The reaction SiH4(g) + Cl* → H* + SiH3Cl(g) (exchange with a surface group; the two bonds swap partners) at a surface Ge atom next to Ge on Cl/Si(001)-(2×1) (2.36 nm² simulation cell) was studied in r²SCAN+rVV10 (remark: other bonds change too; the saddle covers only a later part of the step), where its d(H–Ge) at the TS (bond formed) equals 1.68 Å, its d(Si–Cl) at the TS (bond formed) equals 2.64 Å, its R(H-Si) in the transition-state geometry, bond broken equals 1.63 Å, its R(Ge-Cl) in the transition-state geometry, bond broken equals 3.15 Å and its lower bound on the TS imaginary frequency equals 163 cm-1.